First-principles data

crystal & space group & case & method & remark & result & measured \\
\hline
(112)-oriented Sc₂Co₂NiSi surface & Cmcm & - & RPBE & - & adsorption energy of N by RPBE -1.24 eV & - \\
Tm₂MgCS₂ & P-3m1 & against: TiO2 & G₀W₀@r2SCAN & 4f levels left out & theoretical band gap by G0W0 1.36 eV & - \\
(116)-oriented SmRu₂Si₂ surface & I4/mmm & - & LDA & - & surface energy 2.09 J/m2 & - \\
(221)-oriented Ba₂BiVO₆ surface & Cmc2₁ & - & r2SCAN & - & surface energy 0.53 J/m2 & - \\
(01-12)-oriented NiPtO₂ surface & R-3m & slab: large & r2SCAN & - & adsorption energy of H by r2SCAN -0.72 eV; adsorption energy of S by r2SCAN -0.28 eV; adsorption energy of H less that of S by r2SCAN -0.43 eV & - \\
CaPdAs & I4₁md & - & r2SCAN+rVV10 & - & volume 21.2 Å³/atom & - \\
(10-17)-oriented Ca₂AgO₂Cl surface & R-3m & - & r2SCAN & - & surface energy 0.71 J/m2 & - \\
Ca₆Ga₂As₂Se₅ & R-3m & light: sun, lifetime: 1, gap: G0W0, bands: semilocal & a photovoltaic cell's simulation (drift-diffusion, with G0W0's gap and AMSET on r2SCAN's bands) & - & cell efficiency in sunlight 10.2 %; open-circuit voltage in sunlight 0.59 V; short-circuit current per watt in sunlight 250 mA/W; fill factor in sunlight 69 % & - \\
(211)-oriented Ni₇O₈ surface & Fm-3m & - & r2SCAN & - & surface energy 1.94 J/m2 & - \\
(110)-oriented Cu₂Cd₅InS₈ surface & P-42m & slab: large & RPBE & - & adsorption energy of H by RPBE -0.79 eV; adsorption energy of OH by RPBE 0.75 eV; adsorption energy of H less that of OH by RPBE -1.54 eV & - \\
rhombohedral Bi2Te3 & R-3m & (0001) surface & r2SCAN+D4 & - & ionization potential 5.65 eV & Bi2Te3 (R-3m): ionisation energy = 5.3 eV (photoemission threshold) \\
Ba₃Ag₄Bi₄ & Immm & - & r2SCAN+rVV10 & - & density 8.55 g/cm³; energy above competing phases 17 meV/atom; cohesive energy 3.32 eV/atom; states at Fermi level 0.16 per eV per atom & - \\